First-principles data

Within SG4, MgZnSn₂P₃Sb in P1, no. 1 is found to have a hole eff. mass (directional harmonic avg.) of 0.140 m_0, an ω_max(Γ) of the simulation cell of 365.4 cm-1 and a mixing energy relative to Zn₂Sn₂P₃Sb and Mg₂Sn₂P₃Sb in the C2 structure of 7.348 meV/atom. Within DFT-HSE06, Nb2TiMo in Fm-3m is found to have a lowest zone-centre optic mode frequency (negative when imaginary) of 136.0 cm-1.